Computed values

orthorhombic Fe2CuGe2 in Pmma by r2SCAN+DMFT at 600 K with a fixed double counting (remark: with mostly assumed scattering) => κel (DMFT, PM phase, T = 600 K) 16.8 W/(m K)
cubic Co2TiSi in Fm-3m by r2SCAN+DMFT at 600 K with a fixed double counting (remark: with mostly assumed scattering) => κel (DMFT, PM phase, T = 600 K) 11.2 W/(m K)
tetragonal FeAl5 in I4/mcm by r2SCAN+DMFT at 600 K with a fixed double counting (remark: with mostly assumed scattering) => κel (DMFT, PM phase, T = 600 K) 17.8 W/(m K)
tetragonal SrMnSb2 in P4/nmm by r2SCAN+DMFT at 600 K with a fixed double counting (remark: with mostly assumed scattering) => κel (DMFT, PM phase, T = 600 K) 30.8 W/(m K)
monoclinic Sc5TiN6 in C2/m by r2SCAN+DMFT at 600 K (remark: with mostly assumed scattering) => κel (DMFT, PM phase, T = 600 K) 30.6 W/(m K)
orthorhombic Y2Co3Ge5 in Ibam by r2SCAN+DMFT at 600 K with a fixed double counting (remark: with mostly assumed scattering) => κel (DMFT, PM phase, T = 600 K) 17.8 W/(m K)
orthorhombic Co2Ge in Pnma by r2SCAN+DMFT at 600 K with a fixed double counting (remark: with mostly assumed scattering) => κel (DMFT, PM phase, T = 600 K) 14.8 W/(m K)
cubic Co2GaGe in Fm-3m, double counting: fixed, bands: r2scan, kelvin: 600 by r2SCAN+DMFT at 600 K with a fixed double counting (remark: with mostly assumed scattering) => κel (DMFT, PM phase, T = 600 K) 34.8 W/(m K)